Calculated properties

h-boron nitride [P6_3/mmc], B_{N}-O_{N}, at the measured lattice, charge 0, spin 1/2, about C1 symmetry by DD-PBE0 on HSE06 geometries → integrated spin density summed over all B sites 0.83 electrons, integrated spin density summed over all N sites 0.16 electrons, integrated spin density summed over all O sites 0.01 electrons